DFT results

Within r2SCAN, Zn16PdZr2 (R3m) is found to have a dip position in the reflection spectrum of 530 nm and a reflectivity at the dip of 48 %.
RuNiTi2 (P4/mmm) was studied in r2SCAN, where its dip position in the reflection spectrum equals 480 nm and its reflectivity at the dip equals 49 %.
Ru2Ta2La (I4/mmm) was studied in r2SCAN, where its dip position in the reflection spectrum equals 490 nm and its reflectivity at the dip equals 49 %.
Rh2KP2 (I4/mmm) was studied in r2SCAN, where its dip position in the reflection spectrum equals 740 nm and its reflectivity at the dip equals 30 %.
Within r2SCAN, PtPd9Hf2 (P4/mmm) is found to have a dip position in the reflection spectrum of 720 nm and a reflectivity at the dip of 50 %.
Within r2SCAN, SnZn2Rh5La2 (P4/mbm) is found to have a dip position in the reflection spectrum of 440 nm and a reflectivity at the dip of 43 %.
Sn2Co (I4/mcm) was studied in r2SCAN, where its dip position in the reflection spectrum equals 540 nm and its reflectivity at the dip equals 50 %.
Within r2SCAN+rVV10, BiAg2BaSb (P4/nmm) is found to have a dip position in the reflection spectrum of 720 nm and a reflectivity at the dip of 32 %.
BiAgPd2 (Fm-3m) was studied in r2SCAN, where its dip position in the reflection spectrum equals 650 nm and its reflectivity at the dip equals 38 %.
Within r2SCAN+rVV10, Sn3TeSe8 (R-3m) is found to have a dip position in the reflection spectrum of 670 nm and a reflectivity at the dip of 34 %.
Within r2SCAN+rVV10, SbSe2 (P-3m1) is found to have a dip position in the reflection spectrum of 640 nm and a reflectivity at the dip of 28 %.
Within r2SCAN, RhCoTi4 (P4/mmm) is found to have a dip position in the reflection spectrum of 400 nm and a reflectivity at the dip of 49 %.